Si2Te (Cmcm) | r2SCAN+rVV10 | γ (most stable face and termination): 0.16 J m⁻² | Φ (lowest-energy face, lowest-energy termination): 4.16 eV
V2MoRu (Fm-3m) | DFT (r2SCAN) | γ (most stable face and termination): 2.83 J m⁻² | Φ (lowest-energy face, lowest-energy termination): 4.72 eV